Computed values

We ran WC on Cr3Si-type Nb3Si and found that its density of states N(E) averaged over approximately E_F ± 0.2 eV is 1.363 states/eV per atom.